formula	space group	functional	energy of formation [eV/atom]	expt.
B3 Ca3 La1 O9	Ama2, orthorhombic	DFT-PBEsol	-3.01	-
Ca1 O11 Ta4	P6₃22, hexagonal	DFT-r2SCAN	-3.22	-
Mn1 Ni1 O6 Tl2	R3, rhombohedral	r²SCAN+U	-1.23	-
B1 O4 Sc1 Sn1	Pnma, orthorhombic	r²SCAN+rVV10	-2.70	-
Be1 S2	Pa-3, cubic	DFT-r2SCAN	-0.51	-
Ag2HgBr4	P-42m	DFT-r2SCAN	-0.47	-
Na2MgCdP2	Ibam	r²SCAN+rVV10	-0.59	-
B2 Hf1 O1 Zr1	R3m, rhombohedral	DFT-r2SCAN	-1.70	-
Pt2PbBi3	Pm	DFT-r2SCAN	-0.27	-
B1 F4 H4 N1	P-4, tetragonal	r²SCAN+rVV10	-1.88	-
O2 Si1	Pna2₁, orthorhombic	DFT-r2SCAN	-3.00	O2 Si1 (alpha quartz, P3121): formation enthalpy = -910.7 kJ/mol, or -3.146 eV/atom (single crystal, 298.15 K)
Ag1 Ga5 Li2 Mg2	P4₂/m, tetragonal	DFT-r2SCAN	-0.16	-